Q: What does r²SCAN give for La3Zn3In2 [Cmcm]?
A: The 450 nm reflectance is 56 %, the 550 nm reflectance is 56 %, the 633 nm reflectance is 57 % and the 650 nm reflectance is 57 %.

Task: estimate the r²SCAN result for cubic Zr$_4$Sb$_3$ [I-43d, No. 220].
Answer: 450 nm reflectance 39 %, 550 nm reflectance 42 %, 633 nm reflectance 50 % and 650 nm reflectance 51 %

Q: What does r²SCAN give for Sc2Co2In [Cmmm]?
A: The 450 nm reflectance is 50 %, the 550 nm reflectance is 50 %, the 633 nm reflectance is 50 % and the 650 nm reflectance is 51 %.

Task: estimate the r²SCAN result for rhombohedral Pt$_2$CuSn$_4$ [R-3m, No. 166].
Answer: 450 nm reflectance 63 %, 550 nm reflectance 55 %, 633 nm reflectance 61 % and 650 nm reflectance 63 %

Task: estimate the r²SCAN result for Ni3ZnSi2 [P6/mmm].
Answer: 450 nm reflectance 46 %, 550 nm reflectance 60 %, 633 nm reflectance 65 % and 650 nm reflectance 64 %

Task: estimate the r²SCAN result for tetragonal Ni$_8$Au [I4/mmm, No. 139].
Answer: 450 nm reflectance 65 %, 550 nm reflectance 71 %, 633 nm reflectance 74 % and 650 nm reflectance 74 %

Task: estimate the r²SCAN result for Ca4Sn5Ge2 [P2/m].
Answer: 450 nm reflectance 52 %, 550 nm reflectance 48 %, 633 nm reflectance 54 % and 650 nm reflectance 55 %

Task: estimate the r²SCAN result for cubic Y$_4$NiAg [F-43m, No. 216].
Answer: 450 nm reflectance 60 %, 550 nm reflectance 57 %, 633 nm reflectance 54 % and 650 nm reflectance 53 %

Q: What does r²SCAN give for tetragonal Mg$_5$In$_4$Al [P4/mmm, No. 123]?
A: The 450 nm reflectance is 87 %, the 550 nm reflectance is 81 %, the 633 nm reflectance is 70 % and the 650 nm reflectance is 68 %.

Q: What does r²SCAN+rVV10 give for Sn6AsTe3Se2 [C2/m]?
A: The 450 nm reflectance is 69 %, the 550 nm reflectance is 72 %, the 633 nm reflectance is 73 % and the 650 nm reflectance is 72 %.

Task: estimate the r²SCAN result for hexagonal SrCaPd$_4$Ge$_2$ [P-6m2, No. 187].
Answer: 450 nm reflectance 41 %, 550 nm reflectance 45 %, 633 nm reflectance 61 % and 650 nm reflectance 65 %

Q: What does r²SCAN give for orthorhombic Cu$_3$Sb$_2$ [Ibam, No. 72]?
A: The 450 nm reflectance is 55 %, the 550 nm reflectance is 61 %, the 633 nm reflectance is 70 % and the 650 nm reflectance is 71 %.

Q: What does r²SCAN+rVV10 give for triclinic C$_{18}$H$_{12}$AuS$_{12}$ [P-1, No. 2]?
A: The 450 nm reflectance is 22 %, the 550 nm reflectance is 16 %, the 633 nm reflectance is 13 % and the 650 nm reflectance is 13 %.

Q: What does r²SCAN give for monoclinic In$_2$GaF$_6$ [C2/m, No. 12]?
A: The 450 nm reflectance is 24 %, the 550 nm reflectance is 37 %, the 633 nm reflectance is 37 % and the 650 nm reflectance is 37 %.

Q: What does r²SCAN give for monoclinic Ca$_2$PtGe$_2$ [C2/m, No. 12]?
A: The 450 nm reflectance is 43 %, the 550 nm reflectance is 40 %, the 633 nm reflectance is 43 % and the 650 nm reflectance is 42 %.

Q: What does r²SCAN give for Ag4Zn3Al2 [P-1]?
A: The 450 nm reflectance is 69 %, the 550 nm reflectance is 66 %, the 633 nm reflectance is 67 % and the 650 nm reflectance is 67 %.

Task: estimate the r²SCAN+rVV10 result for 3R-Nb$_2$CS$_2$.
Answer: 450 nm reflectance 39 %, 550 nm reflectance 35 %, 633 nm reflectance 31 % and 650 nm reflectance 30 %

Task: estimate the r²SCAN result for orthorhombic La$_3$Au$_3$Zn$_8$ [Immm, No. 71].
Answer: 450 nm reflectance 61 %, 550 nm reflectance 61 %, 633 nm reflectance 62 % and 650 nm reflectance 62 %

Task: estimate the r²SCAN result for tetragonal Sc$_5$PdIn$_4$ [P4/mmm, No. 123].
Answer: 450 nm reflectance 49 %, 550 nm reflectance 48 %, 633 nm reflectance 46 % and 650 nm reflectance 47 %

Task: estimate the r²SCAN result for orthorhombic Zr$_4$CO [Pnc2, No. 30].
Answer: 450 nm reflectance 44 %, 550 nm reflectance 46 %, 633 nm reflectance 47 % and 650 nm reflectance 47 %

Q: What does r²SCAN give for tetragonal LaAgGa$_6$ [P4/mmm, No. 123]?
A: The 450 nm reflectance is 62 %, the 550 nm reflectance is 58 %, the 633 nm reflectance is 58 % and the 650 nm reflectance is 59 %.

Q: What does r²SCAN give for monoclinic AgZn$_4$Ga [C2/m, No. 12]?
A: The 450 nm reflectance is 78 %, the 550 nm reflectance is 78 %, the 633 nm reflectance is 79 % and the 650 nm reflectance is 79 %.

Q: What does r²SCAN give for tetragonal Na$_5$Sr$_3$ [P4/mmm, No. 123]?
A: The 450 nm reflectance is 80 %, the 550 nm reflectance is 85 %, the 633 nm reflectance is 87 % and the 650 nm reflectance is 86 %.

Q: What does r²SCAN give for tetragonal La$_3$PdIn$_{11}$ [P4/mmm, No. 123]?
A: The 450 nm reflectance is 66 %, the 550 nm reflectance is 72 %, the 633 nm reflectance is 72 % and the 650 nm reflectance is 71 %.

Task: estimate the r²SCAN result for Sr2IrIn2 [C2/m].
Answer: 450 nm reflectance 51 %, 550 nm reflectance 53 %, 633 nm reflectance 51 % and 650 nm reflectance 51 %

Task: estimate the r²SCAN result for tetragonal Cr$_2$NiRh$_5$ [I4/mmm, No. 139].
Answer: 450 nm reflectance 69 %, 550 nm reflectance 67 %, 633 nm reflectance 69 % and 650 nm reflectance 68 %

Q: What does r²SCAN give for tetragonal VRuRh$_6$ [P4/mmm, No. 123]?
A: The 450 nm reflectance is 76 %, the 550 nm reflectance is 77 %, the 633 nm reflectance is 76 % and the 650 nm reflectance is 76 %.

Q: What does r²SCAN give for orthorhombic CaIr$_2$Al$_3$ [Cmcm, No. 63]?
A: The 450 nm reflectance is 40 %, the 550 nm reflectance is 48 %, the 633 nm reflectance is 59 % and the 650 nm reflectance is 60 %.

Task: estimate the r²SCAN+rVV10 result for monoclinic SrCaSb$_4$ [Pm, No. 6].
Answer: 450 nm reflectance 52 %, 550 nm reflectance 54 %, 633 nm reflectance 51 % and 650 nm reflectance 50 %

Q: What does r²SCAN give for cubic ZrMn$_4$Al [F-43m, No. 216]?
A: The 450 nm reflectance is 54 %, the 550 nm reflectance is 61 %, the 633 nm reflectance is 64 % and the 650 nm reflectance is 64 %.

Task: estimate the r²SCAN result for monoclinic Cu$_2$Ag$_3$Zn$_7$ [P2/m, No. 10].
Answer: 450 nm reflectance 71 %, 550 nm reflectance 72 %, 633 nm reflectance 75 % and 650 nm reflectance 76 %

Task: estimate the r²SCAN result for hexagonal LaNiSb [P6$_3$/mmc, No. 194].
Answer: 450 nm reflectance 35 %, 550 nm reflectance 42 %, 633 nm reflectance 46 % and 650 nm reflectance 47 %